DFT results

non-crystalline In–Ga–Zn oxide with [In]:[Ga]:[Zn] = 1:3:6, Zn atom (with a share of the trapped electrons; neighbours O at 2.01, 2.04 and 2.08 Å; nearest metal Zn at 2.66 Å; 1.73 Å from the defect) at an O vacancy (charge 0; the missing O was bonded to 1 Ga and 3 Zn; nearest metals Zn at 1.7 Å, Zn at 1.7 Å, Zn at 1.9 Å, Ga at 2.1 Å and Ga at 3.3 Å); HSE06 on r²SCAN geometries (remark: such values missed their lab check; a learned potential made the glass); ⁶⁷Zn quadrupole coupling C_Q (eQV_zz/h) 12.8 MHz; EFG asymmetry parameter η 0.40